Computed values

Calculations on PN2Br5 (P1, triclinic) with rev-vdW-DF2 (remark: without LO-TO splitting) yield a top optical phonon of 2321 cm⁻¹.

With HISS, we obtain for WCoAl5 (P4/mmm, tetragonal) (remark: without LO-TO splitting) a top optical phonon of 392 cm⁻¹.